Simulation summary

formula; space group; functional; K0 [GPa]
Al2CS; R3m; DFT-PBEsol; 98
Ga2TlNaTe4; I422; PET-MAD-S 1.6 (machine-learned potential); 24
VInNa4O6; Cm; PET-OMAD-S+D3(BJ) (machine-learned potential); 50
ordered Na3.5Li0.5B2O5; P1; MACE-MPA-0 (machine-learned potential); 46
Ir2TaZrSi2; Pmn2_1; MACE-MPA-0 (machine-learned potential); 238
Au2AlGa3; Pn-3m; MACE-MPA-0 (machine-learned potential); 77
ordered CsCl0.5Br0.5; R-3m; DFT-PBE; 11
ordered Cs0.25K0.75AgO; Imm2; MACE-MPA-0 (machine-learned potential); 25
PdNiCo6Si8; R3; GFN1-xTB (tight binding); 161
CoMnV2; P4/mmm; MACE-MPA-0 (machine-learned potential); 198
Sc2YN3; Immm; SevenNet-0 (machine-learned potential); 199
Fe2MoHfSb2; R3m; DFT-PBEsol; 173